the reaction CCHCHCHC(C)CHC* + O* → CCHC(C)CHCCHC* + OH* on Ru(10-11) was studied in RPBE//rev-vdW-DF2 (remark: not checked against measurements), where its reaction energy at infinite separation of the adsorbed species equals 0.22 eV.
Within r2SCAN, interstitial Si in 4H-SiC in P63mc (4H polytype, charge +2, C3v symmetry, atom: the defect's Si, with 3 C and 6 Si as neighbours) is found to have an on-site IFC along the stiffest principal axis (rest of the lattice fixed) of 29.4 eV/Å², a self-force constant along the middle principal axis with the rest of the lattice frozen of 29.3 eV/Å² and a self-force constant along the softest principal axis with the rest of the lattice frozen of 23.5 eV/Å².